{"compound": "triclinic Bi2AuF12", "space_group": "P-1", "system": "two-dimensional structure, layer count 1", "method": "optB88-vdW", "near-Fermi-level density of states (DOS, window half-width ≈ 0.2 eV) [states/eV per atom]": 0.329}
{"compound": "rhombohedral Al3PtRu4Ti2", "space_group": "R3m", "method": "r2SCAN meta-GGA", "near-Fermi-level density of states (DOS, window half-width ≈ 0.2 eV) [states/eV per atom]": 0.334}
{"compound": "Ti5WCo4", "space_group": "P4/mmm", "system": "(110) surface, 4.3 Å film", "method": "r2SCAN+rVV10", "remark": "doubtful", "near-Fermi-level density of states (DOS, window half-width ≈ 0.2 eV) [states/eV per atom]": 0.904}
{"compound": "rhombohedral GaAg2Ca4(0001) slab", "space_group": "R-3m", "system": "8.3 Å thick film", "method": "HSE06 hybrid DFT", "near-Fermi-level density of states (DOS, window half-width ≈ 0.2 eV) [states/eV per atom]": 0.593}
{"compound": "trigonal Cu2LaSrSb2(11-20) slab", "space_group": "P-3m1", "system": "8.8 Å thick film", "method": "DFT-LDA", "near-Fermi-level density of states (DOS, window half-width ≈ 0.2 eV) [states/eV per atom]": 0.376}
{"compound": "tetragonal Ga3Co2Mn(110) slab", "space_group": "P4/mmm", "system": "3.9 Å thick film", "method": "HSEsol", "near-Fermi-level density of states (DOS, window half-width ≈ 0.2 eV) [states/eV per atom]": 0.251, "spin polarisation of the electronic states near the Fermi level [%]": -19.59, "maximum site-projected spin moment [Bohr magnetons]": 4.159}
{"compound": "tetragonal Ni2Mo", "space_group": "I4/mmm", "method": "vdW-DF3-opt1", "near-Fermi-level density of states (DOS, window half-width ≈ 0.2 eV) [states/eV per atom]": 0.997, "avg. Fermi velocity vF [10⁵ m/s]": 3.305}
{"compound": "Rb2LaOsO6", "space_group": "Fm-3m", "system": "(110) surface, 6.0 Å film", "method": "HSE12s", "near-Fermi-level density of states (DOS, window half-width ≈ 0.2 eV) [states/eV per atom]": 0.441}
{"compound": "triclinic Ga2Rh4Mg5(001) slab", "space_group": "P-1", "system": "7.5 Å thick film", "method": "optB86b-vdW", "near-Fermi-level density of states (DOS, window half-width ≈ 0.2 eV) [states/eV per atom]": 0.437}
{"compound": "rhombohedral HfScN2", "space_group": "R-3m", "method": "HSE12s", "near-Fermi-level density of states (DOS, window half-width ≈ 0.2 eV) [states/eV per atom]": 0.193, "avg. Fermi velocity vF [10⁵ m/s]": 9.909}
{"compound": "orthorhombic Al2CuAu6(010) slab", "space_group": "Fmmm", "system": "11.2 Å thick film", "method": "r2SCAN+D3(BJ)-ATM", "near-Fermi-level density of states (DOS, window half-width ≈ 0.2 eV) [states/eV per atom]": 0.277}
{"compound": "MoMnIrSi", "space_group": "F-43m", "method": "PBEsol+SOC", "remark": "doubtful", "near-Fermi-level density of states (DOS, window half-width ≈ 0.2 eV) [states/eV per atom]": 0.344, "maximum site-projected spin moment [Bohr magnetons]": 2.576, "largest magnitude of the atomic orbital moment μL [Bohr magnetons]": 0.056}